First-principles data

Compound & Symmetry & System & Method & Remark & Result \\
\hline
cubic BaNbO$_{3}$ & - & - & PBEsol+DMFT & - & largest long-lived d-shell local moment in the paramagnetic state 0.199 μB; maximum instantaneous local moment of a d shell 1.488 μB; QP mass enhancement 1.240 \\
Li2GeSe3 & Cc & - & TM & doubtful: it includes the strain energy of another functional's geometry & heat of formation -0.81 eV per atom \\
BaZn2Bi2 & I4/mmm & - & PBEsol & - & heat of formation -0.40 eV per atom \\
HfZr$_{6}$In intermetallic & P-6m2 & - & LDA+SOC & - & DOS within ~0.4 eV of E$_{F}$ 1.070 states/eV per atom \\
La2C2N4BrCl & Pm & 1 + 1 superlattice & SevenNet-0 (machine-learned potential) & - & G$_{VRH}$ 26.40 GPa; Young's modulus E in the Hill approximation 70.46 GPa; highest zone-center phonon frequency of the computed cell 2033 cm⁻¹; VRH Poisson's ratio 0.335; polycrystalline longitudinal sound velocity 4.761 km s⁻¹; transverse wave speed c$_{T}$ in a polycrystalline solid 2.373 km s⁻¹ \\
LaAlY$_{2}$Ag$_{4}$ intermetallic & P4/mmm & 1 + 1 superlattice & mBEEF & - & DOS within ~0.4 eV of E$_{F}$ 0.649 states/eV per atom \\
TiIr2Cu & P4/mmm & - & PET-OMat-S (machine-learned potential) & - & average volume per atom 14.0 Å³/atom \\
RuWCo2 & Pmm2 & 3 + 3 superlattice & PBEsol & - & net spin moment 0.08 μB/atom \\